HSE06 ΔSCF on r2SCAN+rVV10 geometries gives a surface O atom (bonded to 2 Ti, and to Al of the adsorbate; 0.1 Å above the adsorbate-free surface's top heavy atom; one of 2 alike) beside the adsorbed product of the step AlMe2* → AlMe* + Me* (earlier: AlMe3 monomer dissociates at its bond to Me) on clean (101)-oriented anatase-type TiO2 surface (coverage 0.86 per nm²) (remark: its lab check passed, but had no case like this; the product may have lower forms) an O 1s core-level binding energy (CLBE, from the surface's pre-adsorption vacuum level, aligned to one measured peak) of 535.95 eV and a binding energy offset of the oxygen 1s photoemission peak from the substrate's own peak of 0.31 eV.

HSE06 ΔSCF on r2SCAN+rVV10 geometries gives a surface O atom (bonded to H and Ga, and to In of the adsorbate; donating an H bond to O; 1.5 Å below the adsorbate-free surface's top heavy atom) beside intact adsorbed In(NMe2)3 on amorphous InGaZnO4 with 6.9 OH per nm² (coverage 0.86 per nm²) (remark: its lab check passed, but had no case like this; one small patch, and a learned potential made the glass; the surface is metastable, as it has a lower form) an O 1s core-level binding energy (CLBE, from the surface's pre-adsorption vacuum level, aligned to one measured peak) of 536.15 eV and a binding energy offset of the oxygen 1s photoemission peak from the substrate's own peak of 1.61 eV.

r2SCAN ΔSCF on r2SCAN+rVV10 geometries gives an O atom (bonded to S and Zn of the surface) of reacted O3 (split into HO2 (with H from the slab, on S) and HOS (with SH from the slab, on Zn)) on zinc-blende ZnS(110) with one H2S per top-layer Zn, one third dissociated to SH + H (coverage 0.82 per nm²) (remark: its lab check passed, but had no case like this; the surface is metastable, as it has a lower form; other products may be lower) an O 1s core-level binding energy (CLBE, from the surface's pre-adsorption vacuum level, aligned to one measured peak) of 537.59 eV.

PBEsol ΔSCF on r2SCAN+rVV10 geometries gives an O atom (in C10H14CuO4; bonded to C, and to Cu of the surface; one of 2 alike) of the adsorbed product of the step Cu(acac)2 → Cu(acac)* + acac* on bare Cu(111) surface (coverage 1.14 per nm²) (remark: its lab check passed, but had no case like this; the product may have lower forms) an O 1s core-level binding energy relative to EF (calibrated against one experimental peak) of 530.94 eV.

r2SCAN ΔSCF on r2SCAN+rVV10 geometries gives an O atom (bonded to H and C; donating an H bond to O) of intact adsorbed HCOOH on pristine β-Ga2O3(010) (coverage 0.73 per nm²) (remark: its lab check passed, but had no case like this; the surface is metastable, as it has a lower form; at best metastable, as a reacted form is lower; a bond of the surface opens) an O 1s core-level binding energy (CLBE, from the surface's pre-adsorption vacuum level, aligned to one measured peak) of 537.80 eV, a binding energy offset of the oxygen 1s photoemission peak from the substrate's own peak of 1.46 eV, an initial-state term of ΔEB(O 1s) relative to the substrate line of 0.08 eV and a screening component of the substrate-referenced oxygen 1s binding-energy shift of 1.38 eV.

PBEsol ΔSCF on r2SCAN+rVV10 geometries predicts that a surface O atom (bonded to 2 Hf, and to Si of the adsorbate; 2.8 Å below the adsorbate-free surface's top heavy atom) beside intact adsorbed SiF4 on amorphous HfO2 with 6.7 F per nm² (coverage 0.84 per nm²) (remark: its lab check passed, but had no case like this; one small patch, and a learned potential made the glass; the surface is metastable, as it has a lower form; a bond of the surface opens) has an O 1s core-level binding energy (CLBE, from the surface's pre-adsorption vacuum level, aligned to one measured peak) of 536.65 eV and a binding energy offset of the oxygen 1s photoemission peak from the substrate's own peak of 0.87 eV.

r2SCAN ΔSCF on r2SCAN+rVV10 geometries predicts that a surface O atom (bonded to H and 2 La, and to Si of the adsorbate; donating an H bond to Cl; 0.3 Å above the adsorbate-free surface's top heavy atom; one of 2 alike) beside reacted SiH2Cl2 (split into SiH2 (on O) and 2 × Cl (on La)) on hydroxylated hexagonal La2O3(0001), with 10.0 OH per nm² (coverage 0.83 per nm²) (remark: its lab check passed, but had no case like this; one of several forms of this termination; the surface is metastable, as it has a lower form; other products may be lower; a little less sure, as it converged slowly) has an O 1s core-level binding energy (CLBE, from the surface's pre-adsorption vacuum level, aligned to one measured peak) of 536.55 eV.

PBEsol ΔSCF on r2SCAN+rVV10 geometries predicts that a surface O atom (bonded to H and Si, and to Hf of the adsorbate; donating an H bond to O; 2.8 Å below the adsorbate-free surface's top heavy atom; one of 2 alike) beside intact adsorbed HfCl4 on amorphous SiO2 with 2.1 OSiMe3 and 2.1 OH per nm² (coverage 0.69 per nm²) (remark: its lab check passed, but had no case like this; one small patch, and a learned potential made the glass; the surface is metastable, as it has a lower form) has an O 1s core-level binding energy (CLBE, from the surface's pre-adsorption vacuum level, aligned to one measured peak) of 538.11 eV and a binding energy offset of the oxygen 1s photoemission peak from the substrate's own peak of 0.57 eV.